| formula | space group | case | theory | remark | result |
|---|---|---|---|---|---|
| orthorhombic NiSi | Pnma | interstitial iodine atom (Iᵢ), alternative low-energy site, I replacing and ejecting Si, coordinated by 5 Ni and 4 Si, with one Si_Ni antisite, off-site Ni host atoms, 0.26 Å from closest ideal Si position | DFT (r2SCAN) | - | partial charge on iodine from Bader analysis -0.06 e; QTAIM atomic basin volume of I 19.6 Å3 |
| the reaction Ir(MeCp)(cod)* → Ir(cod)* + (MeCp)* on Ir(100) | - | cod: 1,5-cyclooctadiene | r2SCAN+rVV10//rev-vdW-DF2 | this method puts whole depositions too far uphill | reaction energy with each species adsorbed separately -4.36 eV |
| S/Cu(111) at a coverage of 18.2 atoms/nm² | - | recoil ejection of S from the surface, single trajectory, topmost S bonded to 3 Cu atoms of the slab and given 5.235 eV of kinetic energy along the outward normal, 0.66 nm² supercell, T = 0 K | r2SCAN molecular dynamics | - | normal translational energy En of S at time 9.6 fs 4.22 eV; normal translational energy En of S at time 21.47 fs 2.51 eV; normal translational energy En of S at time 37.21 fs 1.38 eV; normal translational energy En of S at time 54.62 fs 0.78 eV; normal translational energy En of S at time 84.21 fs 0.37 eV; normal translational energy En of S at time 122.43 fs 0.19 eV |
| reaction of the HF₂⁻ anion with In(OH)₂(H₂O)–AsH₂ (model compound for InAs) that cleaves the In–As linkage in water | - | plus 3 explicit H2O, etchant conc. 1 M, route beginning with attachment of the incoming group to the metal | PBE0-D3(BJ)/SMD//B3LYP-D4 | this method missed its lab check; includes the metal's uptake of water; the metal may hold too few waters | Gibbs free energy of the first intermediate (bond intact, new non-water ligand on the metal) relative to the separated reactants at 25 °C -26.3 kJ mol⁻¹ |
| Si0.5Ge0.5(100)-(2×1), with one Cl on each dimer atom | - | etch step (*Ge)2SiCl2 + H(g) → (*Ge)SiHCl2 + *Ge• (H• breaking the Si-Ge back bond, from the Si side; once the site has reacted with 1 Cl2), at a site with one Si that starts bonded to Cl at 2.03, Cl at 2.09, Ge at 2.37 and Ge at 2.43 Å, whose 2.43 Å bond breaks, 1.22 nm² cell | r2SCAN+rVV10 | includes the strain of a crowded layer; its k-points omit Γ, so the gap may be too wide; one random arrangement of the alloy | energy of the highest occupied state of the initial slab, referenced to vacuum -6.29 eV; energy of the lowest unoccupied state of the initial slab, referenced to vacuum -4.82 eV |
| InGaZnO4 | P2/m | Mg on Zn's site next to W on In's site, Ga and Zn ordered in rows, charge +2, spin 1/2, on the In site with 6 O at a mean 2.19 Å, about C1 symmetry, nucleus: O with 1 W at 2.01 Å, 1 Zn at 2.06 Å and 2 In at 2.22 to 2.24 Å, 2.01 Å from the atom with the most spin, the higher in isotropic coupling's size of 2 such | hybrid DFT (HSE06) | sensitive to the k-mesh | oxygen-17 hyperfine interaction tensor eigenvalue closest to zero 1.00 MHz; ¹⁷O A-tensor eigenvalue of intermediate magnitude 1.54 MHz; ¹⁷O principal hyperfine coupling constant (largest in magnitude) -14.5 MHz; core spin-polarisation contribution to A_iso(¹⁷O) 2.18 MHz |
| SiH₃Cl* → SiH₃* + Cl* on Si-terminated CoSi₂(111) with 3.4 EtCp nm⁻² preadsorbed | - | supercell area of 1.49 nm² | RPBE//rev-vdW-DF2 | the layer has a lower arrangement that the search missed; no saddle, and the path may rise further; the reactant is unbound in this method, so this means little | E_max(proposed path) − E(adsorbed reactant) 2.77 eV |
| Br-covered GaAs(110) at a coverage of 5.9 Br atoms/nm², starting from the clean surface | - | removal of one surface atom as AsBr3(g), 1.35 nm² supercell | rev-vdW-DF2//r2SCAN+rVV10 | not checked against measurements; a rebuilt layer, which a real surface needn't reach; an upper bound | energy of removal at the most favourable site found, using surface ligands where any are needed 3.47 eV |
| amorphous oxide with a metal composition of In:Ga:Zn = 2:3:1 | - | In atom (with a share of the trapped electrons; neighbours O at 2.09, 2.16, 2.31 and 2.54 Å; nearest metal In at 2.83 Å; 4.63 Å from the defect) at interstitial H (charge -1; as a hydroxyl; nearest metals In at 2.6 Å, Ga at 2.6 Å, In at 2.7 Å, Ga at 2.8 Å and In at 2.8 Å) | LAK ΔSCF on r2SCAN geometries | not checked against measurements; a learned potential made the glass; metals trap two of the electrons, and in HSE06 such forms are almost never as stable as charge +1; includes a lasting rearrangement of the glass; without the cell's charged background, about 0.2 eV higher per unit of positive charge | indium 3d core-level binding energy minus its mean value in the film without defects -0.09 eV |
| reaction Mo((CH3)3CNH)((CH3)3CN)(NH)* → Mo((CH3)3CNH)((CH3)3CN)N* + H* on Mo/N-terminated β-Mo2N(001) | - | - | harmonic transition-state theory on rev-vdW-DF2 | this method missed its lab check on barriers | 200 °C forward rate constant, log10(k/s⁻¹) 5.2; 300 °C forward rate constant, log10(k/s⁻¹) 6.6; 400 °C forward rate constant, log10(k/s⁻¹) 7.6; log10 of the reverse rate constant in s⁻¹ at 300 °C, per site at unit coverages 4.2 |
| OH⁻-induced rupture of the Si–Si bond in the model silicon cluster SiH₃-SiH₃ in water | - | no added explicit water, 1 mol L⁻¹ etchant, associative reaction path | DLPNO-CCSD(T)/CBS//B3LYP-D4 plus ωB97M-V/SMD solvation | this method missed its lab check; the change with temperature is unreliable; the vibrations don't confirm a saddle; with so few waters the barrier may be far off | log10 of the Eyring rate constant per bond (s⁻¹) at 80 °C and 1 M etchant 7.4 |
| solid Os(C5H4Br)(C5H5) (C5H4Br has SMILES Brc1ccc[cH-]1) | - | molecular crystal, space group P21/m, Z = 2 in the primitive cell, hypothetical structure based on the Ru analogue | rev-vdW-DF2 | - | mean Os–C bond distance 2.200 Å; nearest Br–H distance between neighboring molecules 2.92 Å; nearest Br–C distance between neighboring molecules 3.49 Å; nearest C–H distance between neighboring molecules 2.85 Å; nearest Os–C distance between neighboring molecules 4.16 Å |
| quartz-type GeO₂ | - | germanium-site cadmium (Cd_{Ge}), Δμi = 0 for all elements, relative to the elemental phases | hybrid DFT (HSE06) | not checked against measurements | midgap formation energy 6.83 eV; q minimizing the formation energy E_f(q) at EF = Eg/2 above the VBM -1 e; E_f(q = +2, EF = E_VBM) 2.85 eV; E_f(q = +1, EF = E_VBM) 4.72 eV; E_f(q = 0, EF = E_VBM) 6.99 eV; E_f(q = -1, EF = E_VBM) 9.62 eV |
| AlN(0001) surface with three F atoms per four surface Al atoms | - | surface F atom (bonded to Al; level with the adsorbate-free surface's top heavy atom; one of 5 alike) beside intact adsorbed AlCl3, adsorption density 1.00 nm⁻² | r2SCAN on r2SCAN+rVV10 geometries | the slab has an unscreened polarization field; partly dissociated, with a bond stretched by over 18%; at best metastable, as a reacted form is lower; a bond of the surface opens | Bader charge on F in the ground state -0.85 e; Q_Bader of F (final state, incl. core-hole charge) 0.00 e; initial-state ΔBE(F 1s) range across like atoms (max − min) 0.48 eV |
| amorphous oxide with a metal composition of In:Ga:Zn = 1:3:2 | - | O atom (bonded to 2 Ga and 2 Zn; 3.27 Å from the defect) at an O vacancy with one H 3.9 Å away (charge -1; as H on metal; the missing O was bonded to 2 Ga and 1 Zn; the metals nearest to the vacant site are Zn at 1.2 Å, Ga at 1.8 Å, Ga at 2.2 Å, Zn at 3.1 Å and Zn at 3.6 Å) | DFT (r2SCAN) | such values missed their lab check; a learned potential made the glass; metals trap two of the electrons, and in HSE06 such forms are almost never as stable as charge +1; includes a lasting rearrangement of the glass | nuclear quadrupole coupling constant C_Q of ¹⁷O 2.28 MHz; EFG asymmetry parameter η 0.78 |
| amorphous phase of GeS₂ | - | one triplet O2 molecule, at the bottleneck of one simulation cell, centered 2.51 Å from the nearest atom of the unperturbed glass, shortest guest–host contact O···S 3.06 Å | r2SCAN+rVV10 | not checked against measurements; a learned potential made the glass; the search can miss sites where the gas takes an electron or reacts | permeation activation energy EP (maximum along the most favorable pathway through the glass, measured from the free gas) 0.29 eV; migration energy Em (deepest site to the peak of the lowest-barrier path across the glass) 0.47 eV; zero-point energy correction to the permeation barrier 0.03 eV |